Computed values

Rb2ZrI3Br3 (R3m) (1 + 1 superlattice) was studied in DFT-r2SCAN, where its directional harmonic mean hole mass ⟨1/m$_h$*⟩⁻¹ equals 0.785 m_e.
Within DFT-r2SCAN, LiScS2 (P3m1) is found to have a directional harmonic mean hole mass ⟨1/m$_h$*⟩⁻¹ of 0.525 m_e and a median optical excitation energy of 5.495 eV.
In2Ga2P2AsSb (C2) (1 + 1 superlattice) was studied in TASK, where its directional harmonic mean hole mass ⟨1/m$_h$*⟩⁻¹ equals 0.167 m_e.
Cu2CdGeSe2S2 (Fmm2) (1 + 1 superlattice) was studied in HLE17, where its directional harmonic mean hole mass ⟨1/m$_h$*⟩⁻¹ equals 0.473 m_e.